Simulation summary

When a Cl dopant on a S site in AsSF (P2₁/m, no. 11) is calculated with r2SCAN+rVV10 with HSE06 band edges, the ZPL position for hole capture by a center of charge -1 is 2.15 eV, the reorganisation energy λ for hole capture by a centre of charge -1 is 0.75 eV, the mean phonon energy ħω for hole capture at q = -1 is 23 meV, the lower bound on the Huang–Rhys factor S for hole capture in charge state -1 is 32.2, the classical barrier for nonradiative hole capture in charge state -1 is 0.65 eV and the photoluminescence peak energy for radiative recombination of a valence-band hole with the defect in charge state -1 is 1.40 eV.